Computed values

compound	method	remark	reaction enthalpy at 298 K [kJ/mol]	Gibbs energy of reaction at 298 K and 1 bar [kJ/mol]	Gibbs energy of reaction at 500 K and 1 bar [kJ/mol]	Gibbs energy of reaction at 700 K and 1 bar [kJ/mol]
gas-phase reaction RuCpEt(CO)2 + HF → RuEtF(CO)2 + CpH	ωB97M-V//PBE0-D3(BJ)	not checked against measurements	162.5	146	135	125